the aqueous cleavage of the Ge-Ge bond of GeH2(OH)-GeH3 (a cluster model of germanium) by F⁻ with NH4⁺, 3 further explicit waters, etchant at 1 mol/L, its parts already together, associative path / PBE0-D3(BJ)/SMD//B3LYP-D4 (remark: this method missed its lab check; no saddle was found, so a constrained structure stands in for it) / Gibbs free energy change at 25 °C from the separated reactants to transition state 1 (Ge-F bond-forming step) 46.5 kJ mol⁻¹
aqueous cleavage of the Ge-O bond of Ge(GeH3)2(OH)-OGeH3 (a cluster model of germanium's native oxide) by H2O2 (keeping its O-O bond), 3 additional explicit water molecules, 1 M etchant, associative mechanism / PBE0-D3(BJ)/SMD//B3LYP-D4 (remark: this method missed its lab check; in ωB97M-V/SMD it lies below a neighboring minimum, so is no barrier from that side) / ΔG(separated reactants → TS1) for Ge-O formation with 2 H transfers at 25 °C 82.3 kJ mol⁻¹ / G_rel of the 2nd TS (H transfer, 25 °C, reference: reactants at infinite separation) 81.5 kJ mol⁻¹
aqueous cleavage of the Si-As bond of SiF3-AsH2 (a cluster model of arsenic-doped silicon) by water, +3 explicit H2O, pure H2O, associative / LC-ωPBE-D3(BJ)/SMD//B3LYP-D4 (remark: this method missed its lab check; in ωB97M-V/SMD it lies below a neighboring minimum, so is no barrier from that side) / Gibbs free energy change at 25 °C from the separated reactants to transition state 1 (Si-O bond-forming step) 28.8 kJ mol⁻¹ / G_rel of the 2nd TS (H transfer, 25 °C, reference: reactants at infinite separation) 10.8 kJ mol⁻¹
SiH(GeH₃)₂-GeH₃ + NH₄⁺/F⁻ (aqueous Si–Ge cleavage, SiGe cluster model), 1 M pre-complexed etchant, +3 explicit H2O, associative route / LC-ωPBE-D3(BJ)/SMD//B3LYP-D4 (remark: this method missed its lab check; no saddle was found, so a constrained structure stands in for it; in ωB97M-V/SMD it lies below a neighboring minimum, so is no barrier from that side) / Gibbs free energy change at 25 °C from the separated reactants to transition state 1 (Si-F bond-forming step) 67.3 kJ mol⁻¹
Si–Si scission by aqueous N(CH₃)₄⁺/OH⁻ in SiH(SiH₃)F-SiH₃ (Si cluster model), 1 M pre-complexed etchant, +3 explicit H2O, associative route / PBE0-D3(BJ)/SMD//B3LYP-D4 (remark: this method missed its lab check; no saddle was found, so a constrained structure stands in for it; in ωB97M-V/SMD it lies below a neighboring minimum, so is no barrier from that side) / G_rel of the Si–O bond-forming, H-transfer transition state TS1 (25 °C, zero at separated reactants) 28.4 kJ mol⁻¹
the aqueous cleavage of the Si-Sb bond of SiH2(OH)-SbH2 (a cluster model of antimony-doped silicon) by F⁻ with NH4⁺, 3 further explicit waters, etchant at 1 mol/L, its parts already together, associative path / PBE0-D3(BJ)/SMD//B3LYP-D4 (remark: this method missed its lab check; the vibrations don't confirm a saddle) / Gibbs free energy change at 25 °C from the separated reactants to transition state 1 (Si-F bond-forming step) 41.6 kJ mol⁻¹
HF₂⁻-induced splitting of the Ge–N bond in the oxidized germanium nitride surface model GeF₃-NH₂ under aqueous conditions, 3 additional explicit water molecules, 1 M etchant, associative mechanism / r2SCAN-D4/SMD//B3LYP-D4 (remark: this method missed its lab check; no saddle was found, so a constrained structure stands in for it) / Gibbs free energy change at 25 °C from the separated reactants to transition state 1 (Ge-O bond-forming step) 26.2 kJ mol⁻¹
Ge-Ge bond breaking in Ge(OH)-Ge by OH⁻ in water, corner site, ten-atom Ge cage with H termination, (111)-face cluster model, reactants plus 3 explicit H2O, etchant conc. 1 M, direct non-adduct route / LC-ωPBE-D3(BJ)/SMD//B3LYP-D4 (remark: this method missed its lab check; the vibrations don't confirm a saddle) / ΔG‡ of the first step (concerted Ge–O formation and Ge–Ge cleavage) measured from the separated reactants at 25 °C 88.6 kJ mol⁻¹